Simulation summary

(1 1 0) La2H5 surface in I41/amd, 3.9-Å-thick slab
functional: LDA
computed energy band gap: 0.00 eV

Sn8AgAu6 in R-3
functional: rev-vdW-DF2
remark: doubtful: it includes the strain energy of another functional's geometry
formation energy per atom: -0.01 eV atom⁻¹